4H-SiC (P63mc), Ge on Si's site next to Ti on Si's site, 4H polytype, charge 0, on the Si site with 4 C at 1.89 to 1.90 Å and the Si site with 4 C at 1.88 to 1.89 Å | r²SCAN (remark: such values missed their lab check) | initial-state Si 2p binding-energy shift from the perfect crystal (mean over 4 atoms 4.1 Å from the defect's centre): 0.00 eV | initial-state C 1s binding-energy shift from the perfect crystal (one atom 4.4 Å from the defect's centre): 0.18 eV | initial-state Si 2p binding-energy shift from the perfect crystal (one atom 4.6 Å from the defect's centre): 0.01 eV
zircon-type hafnium silicate, lanthanum-phosphorus pair (La_Hf–P_Si), charge 0 | r²SCAN (remark: such values missed their lab check) | initial-state Si 2p binding-energy shift from the perfect crystal (one atom 4.6 Å from the defect's centre): -0.27 eV